First-principles data

Crystal & Symmetry & Method & Remark & ΔE$_{f}$ [eV/atom] \\
\hline
Y6Zn5Sn & Immm & LDA & doubtful: it includes the strain energy of another functional's geometry & -0.42 \\